DFT results

GaN(0001), with NH2 on three in four of the top Ga atoms and NH3 on the rest by PBEsol ΔSCF on r²SCAN+rVV10 geometries (remark: its lab check passed, but had no case like this; the slab has an unscreened polarization field; its calibration, in a metal, may not carry over) → bulk-like Ga 2p3/2 binding energy at about 6 Å depth (vacuum-level reference, calibrated using one measured line) 1120.78 eV
am-InGaZnO4 with a surface OH concentration of 6.9 per nm², surface Ga atom (bonded to 3 O, and to O of the adsorbate; 1.2 Å below the adsorbate-free surface's top heavy atom) beside intact adsorbed AlMe2(OiPr), coverage 0.86 per nm² by PBEsol ΔSCF on r²SCAN+rVV10 geometries (remark: its lab check passed, but had no case like this; one small patch, and a learned potential made the glass; the surface is metastable, as it has a lower form; its calibration, in a metal, may not carry over; a bond of the surface opens) → gallium 2p3/2 ionisation energy referred to the adsorbate-free surface's vacuum level after calibration against a single measured line 1122.09 eV
pristine (010) facet of β-phase Ga2O3, surface Ga atom (bonded to 4 O; 1.5 Å below the surface's top heavy atom; one of 4 alike) by r²SCAN ΔSCF on r²SCAN+rVV10 geometries (remark: its lab check passed, but had no case like this; the surface is metastable, as it has a lower form; its calibration, in a metal, may not carry over) → Ga 2p3/2 binding energy (referenced to the vacuum level, calibrated to one measured line) 1122.93 eV
Ir(111), with a quarter layer of O in fcc hollows (2×2), Ga atom (in CH3Ga; bonded to C, and to 3 Ir of the surface) of reacted GaMe3 (split into CH3Ga (on Ir) and 2 × CH3 (on Ir)), coverage 0.98 per nm² by PBEsol ΔSCF on r²SCAN+rVV10 geometries (remark: its lab check passed, but had no case like this; its calibration, in a metal, may not carry over; other products may be lower) → binding energy of the Ga 2p3/2 photoemission line (zero at the Fermi level, calibrated using one measured line) 1116.40 eV
clean (110) surface of GaAs, surface Ga atom (bonded to 3 As, and to O of the adsorbate; 0.5 Å below the adsorbate-free surface's top heavy atom; one of 2 alike) beside the adsorbed product of the step MoO2Cl2 → MoO2Cl* + Cl*, coverage 0.74 per nm² by HSE06 ΔSCF on r²SCAN+rVV10 geometries (remark: its lab check passed, but had no case like this; its calibration, in a metal, may not carry over; the product may have lower forms) → gallium 2p3/2 ionisation energy referred to the adsorbate-free surface's vacuum level after calibration against a single measured line 1121.93 eV
clean (110) surface of NiAl, Ga atom (in C4H10Ga; bonded to 2 C, and to 2 Ni and Al of the surface) of reacted GaEt3 (split into C4H10Ga (on Al and Ni) and C2H5 (on Al and Ni)), coverage 1.08 per nm² by r²SCAN ΔSCF on r²SCAN+rVV10 geometries (remark: its lab check passed, but had no case like this; its calibration, in a metal, may not carry over; other products may be lower) → binding energy of the Ga 2p3/2 photoemission line (zero at the Fermi level, calibrated using one measured line) 1116.04 eV
pristine molybdenum (110) substrate, Ga atom (bonded to 4 Mo of the surface) of reacted GaCl3 (split into Ga (on Mo) and 3 × Cl (on Mo)), coverage 0.89 per nm² by r²SCAN ΔSCF on r²SCAN+rVV10 geometries (remark: its lab check passed, but had no case like this; its calibration, in a metal, may not carry over; other products may be lower) → binding energy of the Ga 2p3/2 photoemission line (zero at the Fermi level, calibrated using one measured line) 1115.55 eV
am-SiO2 with a surface OH concentration of 4.1 per nm², Ga atom (in a molecule with no bond to the surface; bonded to 3 C) of intact adsorbed GaMe3, coverage 0.69 per nm² by PBEsol ΔSCF on r²SCAN+rVV10 geometries (remark: its lab check passed, but had no case like this; one small patch, and a learned potential made the glass; the surface is metastable, as it has a lower form; its calibration, in a metal, may not carry over) → gallium 2p3/2 ionisation energy referred to the adsorbate-free surface's vacuum level after calibration against a single measured line 1122.11 eV